DFT results

Within rigid-ion Morse (force field), monoclinic MgO$_{6}$Zn$_{5}$ (space group C2/m) (remark: without LO-TO splitting) is found to have a top zone-centre optical mode of 719 cm-1.

tetragonal Hg$_{2}$S$_{4}$Si (space group I-42m) was studied in GGA-PBEsol (remark: without LO-TO splitting), where its top zone-centre optical mode equals 514 cm-1.